Simulation summary

At the PBEsol + Kubo-Greenwood level, a random distribution of Cu on the Al sublattice of CuAl2 [#140] (c = 11.9/100 per lattice site, or 18% relative to Al sites only, static ions, directional average) (remark: not checked against measurements; over 15% unsure, as the sampled cells differ; the lattice partly rebuilt itself on relaxing; a cell changed shape, which a film might not allow) shows a residual resistivity ρ0 of 22.5 μΩ·cm and a specific residual resistivity of the defects ρ0/c of 1.9 μΩ cm per % of sites.
At the DFT-HSE06 level, indium at the carbon position in 4H-SiC [#186] (lattice site of multiplicity 2 and Wyckoff letter b, bonded to 4 Si, bond lengths averaging 1.88 Å) (remark: a charge may not be stable; the host's gap may be too narrow; not checked against measurements) shows a (4+/3+) charge transition level above the VBM of 0.20 eV and a (4+/3+) charge transition level below the CBM of 2.94 eV.
At the CCSD(T)//ωB97X-D3(BJ) level, dissociative electron attachment to gas-phase WFCl2 yielding F⁻ and WCl2 (remark: not checked against measurements; a ground state's spin is unsure) shows a thermochemical threshold Eth(0 K) of 2.34 eV.
At the DFT (LDA) level, w-Zn0.67Mg0.33O:Sr with Sr at 8.33% of cation sites (no applied stress, one quasirandom Zn28Mg16Sr4O48 supercell, single-domain homogeneous reversal by way of the h-BN-type structure) (remark: the same calculation in r2SCAN+rVV10 missed its lab check; real films switch at far lower fields) shows an Ec,int from the path's maximum slope, forward direction of 12.0 MV/cm and an intrinsic coercive field from max. dE/dP along the path, backward switching of 13.2 MV/cm.
According to PBE0-D3(BJ)//ωB97X-D3(BJ), the reactant complex of the gas-phase protolysis CuCl + CH3CH(CH3)OH → Cu(CH3CH(CH3)O) + HCl (singlet) (remark: not checked against measurements) has an enthalpy minus the summed enthalpies of the isolated reactants, all at 298 K of -127.8 kJ mol⁻¹.
At the ωB97M-V//ωB97X-D3(BJ) level, the gas-phase ion-pair formation e⁻ + Pd(PMe3) → Pd⁻ + PMe3⁺ + e⁻ (remark: not checked against measurements) shows a thermochemical threshold Eth(0 K) of 9.32 eV.
At the LAK on r2SCAN geometries level, an O atom (bonded to 1 In, 1 Ga and 1 Zn; 2.84 Å from the defect) at interstitial H (charge -1; as H on metal; nearest metals Zn at 1.7 Å, Zn at 1.7 Å, In at 2.7 Å, In at 3.2 Å and Zn at 3.4 Å) in amorphous InGaZnO_x (In/Ga/Zn molar ratio 2/1/2) (remark: such values missed their lab check; a learned potential made the glass; usually not the lowest form at this charge) shows a ¹⁷O quadrupole coupling constant (C_Q) of 5.09 MHz.
At the DFT-r2SCAN level, the nitrogen-on-oxygen substitutional defect in amorphous indium-gallium-zinc oxide (In:Ga:Zn molar ratio of 2:1:1) (O site with O–In bonds of 2.02, 2.06 and 2.12 Å before defect formation, εF at the CBM, μ = ½E(N2) and ½E(O2)) (remark: a learned potential made the glass; not checked against measurements, and a related check on crystals missed; one site in one model) shows a formation energy at charge +1 of 5.05 eV and a formation energy at charge -1 of 4.46 eV.